First-principles data

At the r²SCAN level, Ti₂Ni₂Sn (space group P4₂/mnm) shows a mean imaginary relative permittivity ε″ due to interband transitions in the 800–2500 nm range of 45.1, a spectrally averaged (700–1350 nm) volume-normalised absorption of a small nanosphere in water of 3.3 μm² per μm³ and a spectrally averaged (400–700 nm) volume-normalised absorption of a small nanosphere in water of 12.0 μm² per μm³.

According to HSE06, with r2SCAN's spin-orbit correction, KNaZnIn₂O₅ (space group P3m1) (wavelength: 248, thickness: 2000, diameter: 50, bias: 3, gap: HSE06, bands: semilocal) has a theoretical photodiode band gap of 2.98 eV.

At the Boltzmann equation in r2SCAN+U level, MgNiO₂ (space group I4₁/amd) (temperature: 300) shows a mean relative phonon linewidth at 300 K (BTE, r2SCAN+U) of 1.00 % and a relative contribution of phonon coherences to the lattice thermal conductivity at 300 K (BTE, r2SCAN+U) of 1.00 %.

According to r²SCAN, TmFe₄Si₂ (space group Pnnm) has a bulk modulus K of 142 GPa.

According to r²SCAN, VMo₃O₁₁F (space group Pc) has a density of 4.27 g/cm³, a ΔE vs. competing phases of 9 meV atom⁻¹ and a cohesion energy of 5.56 eV per atom.

According to r²SCAN, Cu₂InAlSeS₃ (space group P1) has a largest longitudinal-mode acousto-optic figure of merit of 25.44 10⁻¹⁵ s³/kg, a maximum Brillouin figure of merit n⁷p²/(ρv) of 135.6 10⁻⁹ m² s/kg, a pressure dependence of the mean index of refraction d⟨n⟩/dP of -5.35 10⁻³ per GPa and a maximum stress-optic coefficient of 33.93 per TPa.

According to r²SCAN, Cd₄Si₂O₇F₂ (space group P2₁/c) has a density of 5.56 g/cm³, a ΔE vs. competing phases of 2 meV atom⁻¹ and a cohesion energy of 4.60 eV per atom.

At the HSE06 level, NdCrOSeS (space group C2/m) (temperature: 300) (remark: without scattering by spins) shows a largest eigenvalue of the κ_l tensor at 300 K (HSE06 + BTE) of 10.76 W m-1 K-1, an orientation-averaged phonon thermal conductivity at 300 K excluding phonon-isotope scattering (BTE with the HSE06 hybrid functional) of 7.88 W m-1 K-1, a lattice thermal conductivity κ_a at 300 K (Boltzmann transport, HSE06 hybrid functional) of 6.37 W m-1 K-1, a lattice thermal conductivity κ_b at 300 K from HSE06 BTE calculations of 10.76 W m-1 K-1 and a BTE-predicted c-direction phonon thermal conductivity κ_ph at 300 K in HSE06 of 5.63 W m-1 K-1.